Calculated properties

| Crystal | Symmetry | Functional | Remark | Energy of mixing ΔE_mix (reference states: In₂GaAlSb₄ and Bi₂GaAlSb₄, both in space group I4̄2m) [meV atom⁻¹] |
|---|---|---|---|---|
| InBiGaAlSb4 | I-4 | DFT (PBEsol) | doubtful: the cell and its end members may not have kept one structure | 21.18 |